Calculated properties

We ran r2SCAN on an O atom (bonded to 1 In, 2 Ga and 1 Zn; 3.07 Å from the defect) at interstitial H (charge +1; as a hydroxyl; nearest metals Zn at 2.4 Å, Ga at 2.6 Å, Ga at 2.6 Å, In at 3.1 Å and Zn at 3.2 Å) in low-density amorphous InGaZnO4 (5.53 g/cm³) (remark: not checked against measurements; a learned potential made the glass; without the cell's charged background, about 0.2 eV higher per unit of positive charge; with the core hole its sign may differ) and found that its initial-state O 1s binding energy relative to the average for oxygen in the defect-free film is -0.05 eV and its initial-state O 1s core-level binding energy shift relative to the same atom in the defect-free structure is 0.38 eV.
When aqueous-phase Si–F bond cleavage by H2O in a Si(SiH3)3–F cluster representing silicon after halogen etching (neat H₂O, associative path, 6 added explicit H₂O) is calculated with LC-ωPBE-D3(BJ)/SMD//B3LYP-D4 (remark: this method missed its lab check), the G_rel of the reactant complex (RC) at 25 °C, with the infinitely separated reactants set to zero is 19.4 kJ/mol, the ΔG(INT) vs. separated reactants (adduct, 25 °C) is 23.6 kJ/mol, the ΔG(separated reactants → TS2) for Si–F bond cleavage with transfer of hydrogen at 25 °C is 60.5 kJ/mol and the ΔG of the product complex vs. separated reactants (25 °C) is 18.1 kJ/mol.
We ran PBEsol on r²SCAN geometries on Ru substituting for Rh at the (111) coherent twin boundary in Rh (rhodium) (space group Fm-3m, no. 225) (remark: not checked against measurements) and found that its segregation energy at the site closest to the fault plane (negative = bound) is -0.029 eV.
When a single Cu adatom on 4H-SiC(0001), with one H on each top Si atom is calculated with rev-vdW-DF2 (remark: the same calculation in r2SCAN+rVV10 missed its lab check on metal adatoms), the adsorption energy referenced to the isolated gas-phase atom (negative if bound) is -0.505 eV.
When a Hf atom (bonded to 4 Cl, and to 2 O of the surface) of intact adsorbed HfCl4 on pristine (-111) facet of m-HfO2 (adsorbate coverage of 0.76 per nm²) is calculated with r²SCAN ΔSCF on r²SCAN+rVV10 geometries (remark: its lab check passed, but had no case like this; partly dissociated, with a bond stretched by over 18%; its calibration, in a metal, may not carry over; less sure for a transition metal in a compound), the binding energy Eb of the hafnium 4f7/2 level with respect to the vacuum level of the surface without adsorbates (calibrated to one measured line) is 22.32 eV.
When an isolated pair of neutral Ge and Os atoms (lowest electronic state found, spin-unrestricted) is calculated with scalar-relativistic LDA (remark: unlike r2SCAN's), the Nα − Nβ at R = 0.35 Å is 0.00.
When the surface reaction CHNH2_ads → CHNH_ads + H_ads on single-crystal Mo(110) is calculated with r²SCAN+rVV10//rev-vdW-DF2 (remark: not checked against measurements), the energy change of the surface reaction, each species adsorbed on its own is -1.28 eV.
When the band of the Si-O stretch of OH bonded to Si (mixed with the bend of OH bonded to Si; motion of the slab's own bonds; the lower in wavenumber of 2 such; 2 modes per cell) at the reacting site before the step O-MoCl4* + H2O → O-MoCl3(OH)* + HCl (earlier: MoCl5 binds at O-H and loses Cl as HCl) on hydroxylated α-cristobalite SiO2(101) (single silanols, 4.9 OH/nm²) (1.6 nm² supercell) is calculated with r²SCAN+rVV10 (remark: such values missed their lab check in r2SCAN+rVV10), the lowest harmonic normal-mode frequency within the band is 898 cm-1 and the highest harmonic frequency in the band is 907 cm-1.
We ran harmonic transition-state theory on r²SCAN+rVV10//rev-vdW-DF2 on the reaction Ni(dmap)2* → Ni(CH3N(CH3)CH2C(CH3)O)(dmap)* + H* on Al/Ni-terminated NiAl(110) (dmap: 1-dimethylamino-2-propoxide) (remark: the same calculation in rev-vdW-DF2 missed its lab check on barriers) and found that its decadic logarithm of the forward rate coefficient in s⁻¹ at 200 °C is 0.7, its decadic logarithm of the forward rate coefficient in s⁻¹ at 300 °C is 2.8, its decadic logarithm of the forward rate coefficient in s⁻¹ at 400 °C is 4.3, its lg(k_rev/s⁻¹) at 300 °C, site-normalised, unit coverages is -1.0 and its log10 of the fraction of gas-phase collisions with the surface that lead to reaction at 300 °C is 0.0.
We ran r²SCAN+rVV10 on Al(111) with adsorbed GeH4 and no other surface species or termination layer (0.91 intact molecules per nm²) and found that its ΔΦ is -0.09 eV.
When the Si-Ti pair (Si_{Zr}–Ti_{Zr}) in monoclinic zirconia (space group P21/c, no. 14) (charge 0, C1 symmetry, atom: the defect's Si, with 4 O and 1 Ti as neighbours) is calculated with r2SCAN (remark: the structure may be metastable in r2SCAN), the on-site force constant along the stiffest axis (all other atoms fixed) is 42.8 eV/Å², the second-largest eigenvalue of the single-atom Hessian (all other atoms frozen) is 40.4 eV/Å² and the on-site force constant along the softest direction (all other atoms fixed) is 27.0 eV/Å².
We ran ωB97M-V/SMD//B3LYP-D4 with no outer waters on aqueous C9H6NO⁻ (singlet; ligand, in any protonation state: 8-hydroxyquinolinate) and found that its HOMO eigenvalue is -7.036 eV, its lowest virtual orbital energy εL (possibly a diffuse state) is 0.799 eV, its continuum solvation free energy ΔG_solv is -272.2 kJ/mol and its magnitude of the dipole moment with the center of mass as origin is 12.51 D.
When the Cu(fcc)/Mo(bcc, 7 ML)/Cu(fcc) stack in the (111)/(110)/(111) orientation (stack listed bottom to top, 10:8:10 surface unit cells, maximum strain 1.1%, twist between close-packed rows of successive crystals 6° then 6°, leads aligned) is calculated with PBEsol + Landauer transport (remark: the same calculation in r2SCAN missed its lab check on sharp joins of pure metals; an idealized interface), the specific resistance (resistance × area) is 1.96 fΩ m², the mean electron reflectance is 68.6 % and the Landauer conductance per unit area is 0.3496 ×10¹⁵ S/m².
When the reaction RuO4 → RuO3* + O* at a full inhibitor layer of benzotriazole (bound by benzotriazole → C6H4N3* + ½ H2; 5.0 per nm²), less one molecule per cell, on bare TiN(100) (1.78 nm² cell, gas at 10 Pa) is calculated with transition-state theory on optB88-vdW//r²SCAN+rVV10 (remark: not checked against measurements; from a constrained structure, not a true saddle; the adsorbed precursor is ionized, so this holds only at about one per cell; the rate leaves out the wait in a deeper state, so may be far too fast; the top may be a constrained point on the way into the layer; with estimated vibrations), the Arrhenius activation energy of the surface reaction starting from the adsorbed state at 250 °C is 1.00 eV and the decadic logarithm of the rate coefficient in s⁻¹ for reaction out of the adsorbed state at 250 °C is 2.4.
We ran r2SCAN on interstitial F at the metastable form of the coincidence interface of tetragonal MoSi2(110) with O-terminated α-quartz SiO2(0001) (most stable site, one solute atom per 1.59 nm², matched at 9:7 surface cells, rotated by 19°, SiO2 strained by 4.4% and 4%) (remark: an idealized interface, with no sites tried inside the SiO2; the partner has distorted; the clean interface may be only metastable; the host has moments that may be an artifact) and found that its minimum F-Si distance from the solute is 1.72 Å, its minimum F-Mo distance from the solute is 2.25 Å, its q_Bader of the F solute is -0.88 e and its Voronoi polyhedral volume of the F solute atom is 15.2 Å3.
We ran ωB97X-D3(BJ) on gaseous CCl3I⁺ (doublet, in loosely held pieces, cation of: trichloroiodomethane) and found that its ZPE is 0.242 eV, its lowest harmonic frequency is 38 cm-1 and its maximum harmonic vibrational wavenumber is 1087 cm-1.
When dissociation of adsorbed CH3CCH into CH2CCH* and H* on Si-terminated NiSi2(111) is calculated with optB88-vdW//rev-vdW-DF2 (remark: the same calculation in rev-vdW-DF2 missed its lab check), the activation energy from the adsorbed reactant is 1.04 eV and the ETS relative to the gas-phase reactant is -0.72 eV.
When the reaction SiH3Cl* → SiH2Cl* + H* on Si-terminated HfSi(210) (axes b < c < a) is calculated with harmonic transition-state theory on rev-vdW-DF2 (remark: this method missed its lab check on barriers; it probably has a faster way to split), the decadic logarithm of the forward rate coefficient in s⁻¹ at 200 °C is 11.1, the decadic logarithm of the forward rate coefficient in s⁻¹ at 300 °C is 11.6, the decadic logarithm of the forward rate coefficient in s⁻¹ at 400 °C is 11.9, the lg(k_rev/s⁻¹) at 300 °C, site-normalised, unit coverages is 11.0 and the log10 of the fraction of gas-phase collisions with the surface that lead to reaction at 300 °C is 0.0.
We ran LDA on GaN:B (16.7 cat%), layered hexagonal structure with the layers fixed flat (zero stress, one Ga40B8N48 special quasirandom structure (SQS)) (remark: not checked against measurements) and found that its cell parameter a is 3.104 Å and its c lattice parameter is 5.083 Å.
We ran harmonic transition-state theory on RPBE//rev-vdW-DF2 on the reaction AlHBr2* → AlBr2* + H* on Al-terminated Al3Ta(110) and found that its decadic logarithm of the forward rate coefficient in s⁻¹ at 200 °C is 6.8, its decadic logarithm of the forward rate coefficient in s⁻¹ at 300 °C is 8.0, its decadic logarithm of the forward rate coefficient in s⁻¹ at 400 °C is 8.9 and its log10 of the fraction of gas-phase collisions with the surface that lead to reaction at 300 °C is 0.0.
We ran HISS on oxygen vacancy in amorphous Ga2O3 (averaged over samples, EF at the CBM, relative to ½O2) (remark: a learned potential made the glass; not checked against measurements) and found that its E_f + Em (lowest formation energy, long-range migration barrier), q = +2 is 6.38 eV.
We ran DD-RSH-CAM on the Si interstitial (Si_{i}) in cubic boron arsenide (space group F-43m, no. 216) and found that its distance between Si and its nearest neighbor B in the +2 charge state is 2.07 Å, its distance between Si and its nearest neighbor B in the 0 charge state is 1.90 Å and its distance between Si and its nearest neighbor B in the -1 charge state is 1.95 Å.
We ran HSE06 on r²SCAN geometries on an O atom (neighbours Ga at 1.86 Å (which has 4 O), Zn at 1.96 Å (4 O), Zn at 1.97 Å (4 O), Zn at 2.49 Å (5 O); 2.42 Å from the defect) at an O vacancy (charge +1; the missing O was bonded to 2 Ga and 1 Zn; nearest metals Zn at 1.8 Å, Ga at 1.9 Å, Ga at 2.3 Å, Zn at 2.8 Å and Ga at 3.4 Å) in amorphous gallium zinc oxide with an atomic Ga:Zn ratio of 1:2 (remark: not checked against measurements; a learned potential made the glass; it may ionize in a larger cell; this form is never the stable one in HSE06) and found that its isotropic component of the ¹⁷O hyperfine tensor is -103 MHz, its oxygen-17 principal hyperfine parameter A of smallest magnitude is -86.0 MHz, its principal value of A(¹⁷O) with the second-largest magnitude is -86.0 MHz and its largest-magnitude principal value of the ¹⁷O hyperfine tensor is -138 MHz.
When the reaction EtOH → OEt* + H* (by O-H scission; EtOH = ethanol) on clean (111) facet of Cu (0.88 nm² surface unit cell) is calculated with rev-vdW-DF2//r²SCAN+rVV10 (remark: r2SCAN+rVV10 missed its lab check on barriers), the activation barrier from the adsorbed state is 1.17 eV and the apparent activation energy relative to the separated reactants is 0.71 eV.